Calculated properties

1. CdSiN2 (I-42d), -2.4% biaxial strain in the (001) plane: HSE06+BSE BSE refractive index at 589 nm 2.361
2. BaKAs (P-62m): r2SCAN hole effective mass (harmonic mean over directions) 0.376 m_0, modulus of rigidity (Hill average) 14.31 GPa, aggregate Young's modulus Y (VRH) 36.57 GPa, elastic stiffness c11 44.89 GPa, elastic stiffness c12 21.38 GPa